Calculated properties

r2SCAN+rVV10 gives the (001) surface of NbW (Cmmm) a specific surface energy of 3.23 J m⁻².

DFT (r2SCAN) gives NaO2V(0001) (R-3m) (slab: large) a ΔE_ads(OH) at the r²SCAN level of -1.467 eV.

DFT (r2SCAN) predicts that Ga2La5 (C2/c) (nonmagnetic calculation) has an atomic volume of 31.1 Å³ per atom.

DFT (r2SCAN) gives a He_{i} center in CoGa12Y4 (Im-3m) a He–host binding energy for a single guest atom of -2.72 eV, a relaxation volume of one He interstitial of 14.6 Å^3 and a net cell magnetic moment change ΔM for one added He atom of 0.00 Bohr magnetons.

r2SCAN+rVV10 gives AgAlCdS3 (Cm) a shear modulus G of 17 GPa and a Young's modulus of 47 GPa.

DFT (LDA) gives CuGeP3Si(20-1) (Cm) a specific surface energy of 0.93 J m⁻².

r2SCAN+rVV10 predicts that the (10-10) surface of Sc2TaB6 (P6/mmm) has a specific surface energy of 3.49 J m⁻².

r2SCAN+rVV10 predicts that Pb2Rb2Te3(110) (I2_13) has a specific surface energy of 0.32 J m⁻².

DFT (r2SCAN) gives Bi5NaNb4O18 (Cm) a ρ_calc of 7.54 g/cc, an energy above the convex hull of competing phases of -5 meV atom⁻¹ and a cohesion energy of 5.40 eV atom⁻¹.

DFT (r2SCAN) predicts that the (021) surface of HfTa2Si6 (C222) has an E_vac − EF of 4.65 eV.

DFT (r2SCAN) gives BaGe2 (Pnma) a bulk modulus K of 32 GPa.

hybrid DFT (HSE06) predicts that ordered Bi2Te2.5S0.5 (R-3m) has a computed band gap Eg of 0.72 eV.

DFT-PBEsol predicts that Al3TaZr4(321) (I4/mcm) has an E_vac − EF of 4.01 eV.

r2SCAN with spin-orbit coupling predicts that ordered ZnTe0.8S0.2 (Imm2) has a r2SCAN spin splitting at the conduction band minimum of 0.000 meV, a coefficient of the k-linear term in the conduction-band-edge spin splitting calculated with r2SCAN of 0.15 eV Å, a r2SCAN Rashba fraction of the CBM spin texture of 100 %, a uniaxial spin fraction at the CB edge (r2SCAN) of 57 %, an overall uniaxial spin fraction at the conduction band minimum in r²SCAN of 57 % and a ΔE_valley (VBM, r2SCAN) of 0.000 meV.

r2SCAN+rVV10 predicts that huanghoite-(Ce) (BaC2CeFO6) (remark: the magnetic order is undecided) has a maximum magnetic moment on an individual atom of 0.94 Bohr magnetons, a net magnetization of 0.08 T and a ferromagnetic stabilization energy relative to the lowest competing magnetic order of 0.0 meV per magnetic atom.

r2SCAN+rVV10 gives AgInTe3Zn(010) (Cm) a specific surface energy of 0.39 J m⁻².

DFT (r2SCAN) predicts that potarite (PdHg) (P4/mmm) has a formation enthalpy of -0.23 eV atom⁻¹. Experiment gives PdHg (P4/mmm) a formation enthalpy of -11.3 kcal/mol.

DFT (r2SCAN) predicts that Au16LaY15 (Fm-3m) has a formation enthalpy of -0.91 eV atom⁻¹.

r2SCAN+rVV10 gives CdSe3Zn2 (Cc) an atomic volume of 24.2 Å³ per atom.

r2SCAN+rVV10 gives BaF8La2 (C2/m) a formation enthalpy of -4.43 eV atom⁻¹.

hybrid DFT (HSE06) gives ordered Sr0.75Ca0.25HfO3 (P4/mmm) an atomic volume of 13.9 Å³ per atom.

DFT (r2SCAN) predicts that a dilute Si solute in Zr2Al3C4 (P63/mmc) has an E_sol(Si_C) of 1.83 eV, a solution energy of Si on the C site at saturation of 2.05 eV and a volume change per Si atom substituting for C of 14.1 Å^3.

DFT (r2SCAN) predicts that the (010) surface of Ti2ZnN (Cmcm) has an E_vac − EF of 4.69 eV.

hybrid DFT (HSE06) gives AsHgLiO4 (I-4) a B (HSE06) of 54 GPa, a shear modulus calculated with the HSE06 hybrid functional of 13 GPa and a modulus of elasticity (HSE06) of 37 GPa.